When a (100)-oriented La₂PtGa surface [P2₁/m] (5.7 Å thick film) is calculated with HSE06, the density of electronic states g(E) within roughly 0.2 eV on either side of the Fermi level is 0.741 states/eV per atom.
We ran HSE06 on a (100)-oriented BaMgAu₂Zn surface [I4̄m2] (6.5 Å thick film) and found that its density of electronic states g(E) within roughly 0.2 eV on either side of the Fermi level is 0.359 states/eV per atom.
We ran MS1 on a (101̄0)-oriented MoCo₂ surface [P6₃/mmc] (12.0 Å thick film) and found that its density of electronic states g(E) within roughly 0.2 eV on either side of the Fermi level is 0.971 states/eV per atom, its spin polarization around the Fermi energy is -8.86 % and its maximum site-projected spin moment is 1.731 μB.
We ran r2SCAN+rVV10 on the (001) surface of Ru2Si [C2/m] (5.4 Å film) and found that its density of electronic states g(E) within roughly 0.2 eV on either side of the Fermi level is 0.916 states/eV per atom.
We ran HSE06 on a (100) thin film of NbNiAs (t ≈ 9 Å, outermost As atoms replaced with Ge) and found that its density of electronic states g(E) within roughly 0.2 eV on either side of the Fermi level is 0.346 states/eV per atom.
When WP2 [Cmc21] is calculated with r2SCAN, the density of electronic states g(E) within roughly 0.2 eV on either side of the Fermi level is 0.168 states/eV per atom.
We ran LDA on the (311) surface of fcc Ir [Fm-3m] (13.9 Å film) and found that its density of electronic states g(E) within roughly 0.2 eV on either side of the Fermi level is 1.142 states/eV per atom.
We ran PBEsol on TiRu₃Al₂ [P3̄m1] and found that its density of electronic states g(E) within roughly 0.2 eV on either side of the Fermi level is 0.610 states/eV per atom, its shear modulus (VRH average) is 111.7 GPa, its VRH Young's modulus is 287.7 GPa, its elastic stiffness c11 is 379.3 GPa, its elastic stiffness c12 is 150.2 GPa and its elastic stiffness c13 is 145.1 GPa.